Calculated properties

An O atom (neighbours Ga at 1.84 Å (which has 4 O), Ga at 1.87 Å (3 O), Zn at 1.94 Å (5 O); 3.18 Å from the defect) at an O vacancy holding one H (charge 0; as H on metal; the missing O was bonded to 1 Ga and 3 Zn; nearest metals Zn at 1.7 Å, Zn at 1.9 Å, Ga at 2.1 Å, Zn at 2.2 Å and In at 3.4 Å) in InGaZnO4 in the amorphous state was studied in r²SCAN (remark: not checked against measurements; a learned potential made the glass; it may ionize in a larger cell; this form is never the stable one in HSE06), where its isotropic ¹⁷O hyperfine coupling equals -40.0 MHz, its principal ¹⁷O hyperfine value (smallest in size) equals -27.6 MHz, its principal ¹⁷O hyperfine value (middle in size) equals -27.8 MHz and its principal ¹⁷O hyperfine value (largest in size) equals -64.5 MHz.
Within r²SCAN, an O atom (neighbours Ga at 1.90 Å (which has 4 O), Zn at 1.99 Å (3 O), Zn at 2.12 Å (4 O), Ga at 2.34 Å (4 O); 2.42 Å from the defect) at an O vacancy (charge +1; the missing O was bonded to 2 Ga and 1 Zn; nearest metals Ga at 1.7 Å, Zn at 1.7 Å, Ga at 2.9 Å, Ga at 3.1 Å and Ga at 3.3 Å) in amorphous In-Ga-Zn oxide (In:Ga:Zn = 1:4:1) (remark: not checked against measurements; a learned potential made the glass; this form is never the stable one in HSE06) is found to have an isotropic ¹⁷O hyperfine coupling of -153 MHz, a principal ¹⁷O hyperfine value (smallest in size) of -130 MHz, a principal ¹⁷O hyperfine value (middle in size) of -131 MHz and a principal ¹⁷O hyperfine value (largest in size) of -198 MHz.
An O atom (neighbours Ga at 1.84 Å (which has 4 O), Ga at 1.87 Å (4 O), Zn at 1.99 Å (3 O); 3.4 Å from the defect) at an O vacancy (charge +1; the missing O was bonded to 2 Ga and 2 Zn; nearest metals Zn at 1.8 Å, Zn at 1.8 Å, Ga at 2.1 Å, Ga at 2.4 Å and Ga at 3.5 Å) in amorphous Ga-Zn mixed oxide with a molar Ga-to-Zn ratio of 2:1 was studied in HSE06 on r²SCAN geometries (remark: not checked against measurements; a learned potential made the glass; this form is never the stable one in HSE06), where its isotropic ¹⁷O hyperfine coupling equals -47.4 MHz, its principal ¹⁷O hyperfine value (smallest in size) equals -40.1 MHz, its principal ¹⁷O hyperfine value (middle in size) equals -40.4 MHz and its principal ¹⁷O hyperfine value (largest in size) equals -61.7 MHz.
Within LAK on r²SCAN geometries, an O atom (neighbours Ga at 2.05 Å (which has 5 O), In at 2.14 Å (5 O), In at 2.16 Å (6 O), In at 2.25 Å (4 O); 5.12 Å from the defect) at an O vacancy with one H 6.0 Å away (charge 0; as H on metal; the missing O was bonded to 1 In and 2 Ga; the metals nearest to the vacant site are In at 2.0 Å, Zn at 2.2 Å, Ga at 2.5 Å, Ga at 3.0 Å and In at 3.1 Å) in amorphous In-Ga-Zn-O (In:Ga:Zn = 2:3:1) (remark: not checked against measurements; a learned potential made the glass; this form is never the stable one in HSE06) is found to have an isotropic ¹⁷O hyperfine coupling of -68.7 MHz, a principal ¹⁷O hyperfine value (smallest in size) of -57.0 MHz, a principal ¹⁷O hyperfine value (middle in size) of -57.2 MHz and a principal ¹⁷O hyperfine value (largest in size) of -91.9 MHz.
An O atom (neighbours Ga at 1.90 Å (which has 3 O), Ga at 1.92 Å (4 O), Ga at 1.95 Å (5 O); 6.61 Å from the defect) at an O vacancy (charge +1; the missing O was bonded to 4 Ga; nearest metals Ga at 1.8 Å, Ga at 2.0 Å, Ga at 2.2 Å, Ga at 2.4 Å and Ga at 3.0 Å) in amorphous Ga-Zn mixed oxide with a molar Ga-to-Zn ratio of 5:1 was studied in LAK on r²SCAN geometries (remark: not checked against measurements; a learned potential made the glass; this form is never the stable one in HSE06), where its isotropic ¹⁷O hyperfine coupling equals -95.0 MHz, its principal ¹⁷O hyperfine value (smallest in size) equals -83.0 MHz, its principal ¹⁷O hyperfine value (middle in size) equals -83.0 MHz and its principal ¹⁷O hyperfine value (largest in size) equals -118 MHz.
Within LAK on r²SCAN geometries, an O atom (neighbours Ga at 1.86 Å (which has 4 O), Ga at 1.88 Å (3 O), Ga at 1.95 Å (5 O); 2.89 Å from the defect) at an O vacancy holding one H (charge 0; as H on metal; the missing O was bonded to 3 Ga; nearest metals Ga at 1.7 Å, Ga at 2.5 Å, Ga at 2.7 Å, Ga at 3.2 Å and Ga at 3.7 Å) in Ga2O3 in the amorphous state (remark: not checked against measurements; a learned potential made the glass; this form is never the stable one in HSE06) is found to have an isotropic ¹⁷O hyperfine coupling of -80.1 MHz, a principal ¹⁷O hyperfine value (smallest in size) of -70.1 MHz, a principal ¹⁷O hyperfine value (middle in size) of -70.6 MHz and a principal ¹⁷O hyperfine value (largest in size) of -99.6 MHz.
An O atom (neighbours Ga at 1.82 Å (which has 2 O), Zn at 1.97 Å (4 O), In at 2.10 Å (5 O); 2.95 Å from the defect) at an O vacancy holding one H (charge 0; as H on metal; the missing O was bonded to 1 In, 1 Ga and 1 Zn; nearest metals Ga at 2.1 Å, Zn at 2.2 Å, In at 2.5 Å, Zn at 3.0 Å and Zn at 3.5 Å) in amorphous In-Ga-Zn-O (In:Ga:Zn = 4:2:3) was studied in LAK on r²SCAN geometries (remark: not checked against measurements; a learned potential made the glass; it may ionize in a larger cell; this form is never the stable one in HSE06), where its isotropic ¹⁷O hyperfine coupling equals -61.6 MHz, its principal ¹⁷O hyperfine value (smallest in size) equals -47.7 MHz, its principal ¹⁷O hyperfine value (middle in size) equals -48.1 MHz and its principal ¹⁷O hyperfine value (largest in size) equals -89.2 MHz.
Within LAK on r²SCAN geometries, an O atom (neighbours Zn at 1.98 Å (which has 2 O), Zn at 2.04 Å (4 O), Zn at 2.16 Å (4 O), In at 2.22 Å (5 O), Zn at 2.28 Å (4 O); 3.1 Å from the defect) at an O vacancy holding one H (charge 0; as H on metal; the missing O was bonded to 1 In and 3 Zn; nearest metals Zn at 1.7 Å, Zn at 2.0 Å, Zn at 2.2 Å, In at 2.7 Å and Zn at 3.2 Å) in amorphous In-Zn mixed oxide with a molar In-to-Zn ratio of 1:5 (remark: not checked against measurements; a learned potential made the glass) is found to have an isotropic ¹⁷O hyperfine coupling of -53.5 MHz, a principal ¹⁷O hyperfine value (smallest in size) of -43.0 MHz, a principal ¹⁷O hyperfine value (middle in size) of -43.1 MHz and a principal ¹⁷O hyperfine value (largest in size) of -74.5 MHz.